Calculated properties

Q: What does r2SCAN+rVV10 give for Cs3Ag2HgCl9 in P-3m1?
A: The Cs 5p orbital occupancy per atom is 6.0, the mean energy of the filled cesium 5p states measured from the Fermi level is -6.74 eV, the Ag 4d orbital occupancy per atom is 9.6, the mean energy of the filled silver 4d states measured from the Fermi level is -3.44 eV, the Hg 5d orbital occupancy per atom is 9.9 and the mean energy of the filled mercury 5d states measured from the Fermi level is -6.25 eV.

Task: estimate the r2SCAN result for K<sub>3</sub>NpO<sub>4</sub>(O<sub>2</sub>)<sub>2</sub> in P2<sub>1</sub>/c.
Answer: O 2p orbital occupancy per atom 4.3 and centre of gravity of the occupied O 2p states with respect to the top of the valence band -3.65 eV

Q: What does r2SCAN+rVV10 give for K2NaAlP2 in Ibam?
A: The K 3p orbital occupancy per atom is 6.0, the centre of gravity of the occupied K 3p states with respect to the top of the valence band is -14.53 eV, the Al 3p orbital occupancy per atom is 1.9, the P 3p orbital occupancy per atom is 4.5 and the centre of gravity of the occupied P 3p states with respect to the top of the valence band is -1.49 eV.

Task: estimate the r2SCAN result for LuAsO<sub>4</sub> in I4<sub>1</sub>/amd.
Answer: Lu 5d orbital occupancy per atom 1.1, centre of gravity of the occupied Lu 5d states with respect to the top of the valence band -2.81 eV, Lu 4f orbital occupancy per atom 14, centre of gravity of the occupied Lu 4f states with respect to the top of the valence band -1.28 eV, As 4s orbital occupancy per atom 0.5 and centre of gravity of the occupied As 4s states with respect to the top of the valence band -8.01 eV

Task: estimate the r2SCAN result for Mg<sub>2</sub>Pt<sub>3</sub>Al in P-3m1.
Answer: Pt 5d orbital occupancy per atom 9.3, mean energy of the filled platinum 5d states measured from the Fermi level -3.75 eV, Al 3p orbital occupancy per atom 2.6 and mean energy of the filled aluminum 3p states measured from the Fermi level -4.45 eV

Q: What does r2SCAN+rVV10 give for Au<sub>2</sub>O(TeO<sub>3</sub>)<sub>2</sub> in Pba2?
A: The O 2p orbital occupancy per atom is 4.9 and the centre of gravity of the occupied O 2p states with respect to the top of the valence band is -3.34 eV.

Task: estimate the r2SCAN result for ordered Mg<sub>0.2</sub>Cd<sub>0.8</sub>O in I4/mmm.
Answer: Cd 4d orbital occupancy per atom 9.9, centre of gravity of the occupied Cd 4d states with respect to the top of the valence band -6.97 eV, O 2p orbital occupancy per atom 5.3 and centre of gravity of the occupied O 2p states with respect to the top of the valence band -2.36 eV

Task: estimate the r2SCAN result for Ca<sub>3</sub>Ag<sub>8</sub>Sn in R3m.
Answer: Ag 4d orbital occupancy per atom 9.9, mean energy of the filled silver 4d states measured from the Fermi level -5.03 eV, Sn 5s orbital occupancy per atom 1.8, mean energy of the filled tin 5s states measured from the Fermi level -7.02 eV, Sn 5p orbital occupancy per atom 3.6 and mean energy of the filled tin 5p states measured from the Fermi level -2.25 eV

Q: What does r2SCAN+rVV10 give for CsRbPdH2 in R3m?
A: The H 1s orbital occupancy per atom is 1.4 and the centre of gravity of the occupied H 1s states with respect to the top of the valence band is -2.44 eV.

Q: What does r2SCAN+U give for CsMnPO<sub>3</sub>F<sub>3</sub> in C222<sub>1</sub>?
A: The O 2p orbital occupancy per atom is 5.1, the centre of gravity of the occupied O 2p states with respect to the top of the valence band is -3.58 eV, the F 2p orbital occupancy per atom is 5.6 and the centre of gravity of the occupied F 2p states with respect to the top of the valence band is -4.21 eV.

Task: estimate the r2SCAN result for ZrVCr in Imma.
Answer: Zr 4d orbital occupancy per atom 3.1, mean energy of the filled zirconium 4d states measured from the Fermi level -1.36 eV, V 3d orbital occupancy per atom 3.9, mean energy of the filled vanadium 3d states measured from the Fermi level -1.18 eV, Cr 3d orbital occupancy per atom 5.1 and mean energy of the filled chromium 3d states measured from the Fermi level -1.77 eV

Q: What does r2SCAN give for CaPdZn<sub>2</sub>Si in Imm2?
A: The Pd 4d orbital occupancy per atom is 9.5, the mean energy of the filled palladium 4d states measured from the Fermi level is -3.46 eV, the Zn 3d orbital occupancy per atom is 10, the mean energy of the filled zinc 3d states measured from the Fermi level is -7.52 eV, the Si 3p orbital occupancy per atom is 3.8 and the mean energy of the filled silicon 3p states measured from the Fermi level is -2.95 eV.